DFT results

Formula, Space group, Case, Theory, Remark, Result
"isolated Pb atom on defective free-standing ML 1T-HfSe₂ (one V_Se, upper Se sublayer)", -, -, HSE06+rVV10 on r2SCAN+rVV10 geometries, not checked against measurements; may not be converged; assumes that the spin changes freely, "crossing barrier from the upper face to the lower face, with the landed adatom as initial state 3.84 eV; out-of-plane diffusion barrier across the sheet from the bottom side, from the landing site 2.41 eV"
Si₂H₆ on the Si-terminated (112) surface of tetragonal MoSi₂ bearing 1.8 C₆H₆ species per nm², -, surface cell area 1.65 nm², rev-vdW-DF2, -, d(Si–H) in the adsorbate 1.50 Å; intra-adsorbate Si–Si bond length 2.35 Å
β-Si₃N₄(0001) functionalized with 6.0 NH₂ and 6.0 NH per square nanometer, -, "reaction Al-N-H* + TaCl5 → Al-N-TaCl4* + HCl (next cycle's ligand exchange; following N-H* + AlMe3 → N-AlMe2* + CH4 and then N-AlMe2* + NH3 → N-AlMe(NH2)* + CH4 and then N-AlMe(NH2)* + NH3 → N-Al(NH2)2* + CH4; the grafted Al is bonded to one N and two NH2 of the surface), 1.50 nm² supercell", RPBE//r2SCAN+rVV10, not checked against measurements, "energy of reaction ΔEr (reactants and products both separated) -0.08 eV; reaction energy from separated reactants to separated products at the most favorable site found -0.62 eV; energy change on going from infinitely separated reactants to surface-bound products, before any desorb -0.15 eV; desorption energy E_des of the gaseous product 0.08 eV"
the gas-phase abstraction Mo((CH3)3CN)2Cl2 + OH → Mo(CH3C(CH2)(CH3)N)((CH3)3CN)Cl2 + H2O, -, -, ωB97X-D3(BJ), "a species has a lower, rearranged form", entropy change of the reaction at 298 K and 1 bar 18.9 J/(mol K); ΔZPE_rxn -5.4 kJ mol⁻¹
IrCl₃ on Si-terminated IrSi(011) (cell axes b < a < c) pre-covered with 7.6 Cl/nm², -, surface cell area 1.57 nm², r2SCAN+rVV10//rev-vdW-DF2, "the same calculation in rev-vdW-DF2 missed its lab check on clean surfaces; the layer rearranges into a higher form than its reference, and a lower one may exist; an adsorbed state may be short-lived", binding energy to the surface (negative if bound) -2.53 eV
reaction Ru(acac)* → Ru(CH3C(O)CHC(CH2)O)* + H* on Al/Ru-terminated RuAl(110), -, acac: acetylacetonate, RPBE//rev-vdW-DF2, this method puts whole depositions too far uphill, energy of reaction with all species adsorbed separately -0.29 eV
Mo, Im-3m, "free-standing 0.46 nm thick (111) film, 5 atomic layers, 300 K, current along [10-1]", RPBE on rescaled r2SCAN geometries, not checked against measurements; very sensitive to the Fermi level, ballistic Landauer conductance per width 1.47 G₀/nm; Sharvin conductance per unit area 0.249 ×10¹⁵ S/m²; (G_bal/A)/(G_bal/A)_bulk 0.213
"bare Si(111), with adatoms and rest atoms (2×2)", -, "Si atom (in ClH2Si; bonded to 2 H and Cl, and to Si of the surface) of reacted SiH2Cl2 (split into ClH2Si (on Si) and Cl (on Si)), coverage 0.65 per nm²", HSE06 ΔSCF on r2SCAN+rVV10 geometries, not checked against measurements; the real surface's full reconstruction is left out; other products may be lower, Si 2p3/2 XPS chemical shift vs. Si bonded to 2 H and 2 Cl in SiH₂Cl₂ vapor -3.09 eV
wurtzite ZnO with Hf on 2.08% of the cation sites and compensating vacancies on 2.08% of the cation sites, -, "stress-free, one quasi-random Zn46HfO48 cell, lowest unconstrained path found for polarization reversal in 48 formula units", r²SCAN, not checked against measurements, activation barrier for ferroelectric switching 52.0 meV per formula unit
F-43m InSb host with germanium incorporated at 3.12% of the antimony lattice positions (4.5×10²⁰ cm⁻³), -, "regular array of uncharged dopant atoms, r2SCAN+rVV10-optimized cell of the undoped host, spin-orbit effects omitted", LAK on r2SCAN geometries, not checked against measurements, calculated intrinsic band gap of the host material 0.349 eV
reaction Cr(CO)₄(PH₃)(g) + e⁻ → Cr(CO)₄⁻(g) + PH₃(g), -, -, B2GP-PLYP-D3(BJ)//ωB97X-D3(BJ), not checked against measurements; spin-contaminated, thermochemical threshold at 0 K -0.06 eV
ordered Hf₀.₅Zr₀.₅O₂, #7, "Si-on-Hf substitution paired with a Si-on-Hf substitution, polar orthorhombic phase, Hf and Zr in alternate (001) planes, charge +1, spin 1/2, about C1 symmetry, nucleus: Zr with 7 O at 2.05 to 2.66 Å, 2.66 Å from the atom with the most spin", HSE, "a lower, rearranged state exists; the isotropic part is numerically unsure by about 3 MHz; the isotropic part lacks core polarization", zirconium-91 principal hyperfine coupling (smallest in magnitude) 2.59 MHz; intermediate-magnitude principal value of the ⁹¹Zr hyperfine tensor 2.66 MHz; largest-magnitude principal value of the ⁹¹Zr hyperfine tensor 3.11 MHz